First-principles data

| Formula | System | Method | Remark | ¹⁷O NMR quadrupolar coupling parameter C_Q [MHz] |
|---|---|---|---|---|
| low-density amorphous InGaZnO4 (4.75 g/cm³) | O atom (bonded to 2 In and 1 Ga at 1.85 to 2.17 Å), defect-free quenched configuration #8 | HSE06 on r²SCAN geometries | such values missed their lab check; a learned potential made the glass | 5.99 |